Computed values

crystal & space group & theory & site-resolved spin magnetic moment of Mo [μ_B] \\
\hline
Mo$_5$Ge$_3$ & P6$_3$/mcm, #193 & LAK & 0.51 \\
δ-molybdenum mononitride & P6$_3$mc, #186 & DFT-r2SCAN & 0.00 \\